DFT results

| Formula | Symmetry | Case | Theory | Remark | Result |
|---|---|---|---|---|---|
| ordered ZnCl1.5Br0.5 | Pmm2 | selenium dopant on a chlorine site (site 3 of 3), 1-in-12 replacement | HSE06+D3 | - | computed widest gap near the Fermi level 2.249 eV; computed gap between filled and empty levels 2.249 eV; net spin moment of the cell 1 μB; largest spin moment on one atom 0.554 μB |
| Au2AgIn2Sn intermetallic | P-4m2 | germanium dopant on a tin site, 1-in-4 replacement | r2SCAN+D3(BJ)-ATM | - | density of states within about 0.4 eV of the Fermi level 0.340 states/eV per atom |
| HfTa5C6 | C2/m | Mn substituting for Ta (site 3 of 3), 1 in 15 | DFT-HSE06 | - | density of states within about 0.4 eV of the Fermi level 0.224 states/eV per atom; spin polarisation near the Fermi level 3.49 %; net spin moment of the cell 4.245 μB; largest spin moment on one atom 4.030 μB |
| CaAl2Te4 (calcium aluminum telluride) | Cccm | - | DFT-r2SCAN | - | lattice constant a 6.756 Å; lattice constant b 11.55 Å; lattice constant c 11.56 Å |
| MoPt2Ge3 (molybdenum platinum germanide) | Pmc21 | - | DFT-r2SCAN | - | formation energy -0.38 eV/atom |
| Cs2AgVS4 (cesium silver vanadium sulfide) | Fddd | (010) slab, slab thickness = 17.4 Å | DFT-PBEsol | - | surface energy 0.23 J/m2 |
| thortveitite-type Sc2Ge2O7 | - | - | HSE03 | - | computed widest gap near the Fermi level 6.085 eV; computed gap between filled and empty levels 6.085 eV |
| Au3InSnBi intermetallic | R3 | neutral interstitial bismuth, 24-atom cell, μ_i = μ_i(pure element) | MS0 | doubtful: it includes the strain energy of another functional's geometry | formation energy 0.18 eV |
| HfPd5Al intermetallic | P4/mmm | - | optB88-vdW | - | bulk modulus 157 GPa |
| MgPbSSe (11-20) surface | P-6m2 | slab thickness = 8.0 Å | HISS | - | electron affinity 3.31 eV |
| La2Pd4AgSi3 (lanthanum palladium silver silicide) | P-4m2 | lithium dopant on a palladium site (site 2 of 3), 1-in-16 replacement | r2SCAN+SOC | - | density of states within about 0.4 eV of the Fermi level 0.529 states/eV per atom |
| K2HSBr | P21/m | - | DFT-r2SCAN | - | formation energy -1.38 eV/atom |
| Hg2PCl2 | C2/m | silver dopant on a mercury site (next to 1 Cl and 1 P), 1-in-12 replacement | HSEsol | - | computed widest gap near the Fermi level 1.303 eV; computed gap between filled and empty levels 0.837 eV; net spin moment of the cell 1 μB; largest spin moment on one atom 0.306 μB |
| Hf3Zn2In intermetallic | P4/mmm | - | DFT-HSE06 | - | computed band gap 0.00 eV |
| Ba4Pd4LiAg3Zn4 | R3m | - | PET-OMat-S (machine-learned potential) | - | shear modulus (Hill average) 16.34 GPa; Young's modulus (Hill average) 43.22 GPa; elastic constant C11 77.84 GPa; elastic constant C12 39.72 GPa; elastic constant C13 21.32 GPa; elastic constant C33 56.02 GPa |
| 2H-NbSe2 | P63/mmc | chromium dopant on a niobium site, 1-in-8 replacement | DFT-PBEsol | doubtful: it includes the strain energy of another functional's geometry | substitution energy 1.67 eV |